First-principles data

Calculations on Sr(OH)F in Pmn2$_{1}$ with r2SCAN yield a ΔH$_{f}$ of -2.78 eV/atom.
With r2SCAN+rVV10, we obtain for In$_{2}$TeSe in P$\bar{6}$m2 a ΔH$_{f}$ of -0.53 eV/atom.